Calculated properties

compound & symmetry & case & theory & electron affinity [eV] \\
\hline
(001)-oriented CuCo₂As₂O₈ surface & P1̄, #2 & 18.7 Å slab & r2SCAN & 6.3 \\